Computed values

crystal, system, functional, remark, "energy of formation from the perovskites, 0.75 BaTiO3 + 0.25 BaZrO3 [meV per formula unit]"
superlattice of alternating (111) layers of perovskite BaTiO3 and BaZrO3, "alternating layers 3 and 1 cation planes thick, mechanically free", DFT (LDA), not checked against measurements, 12.1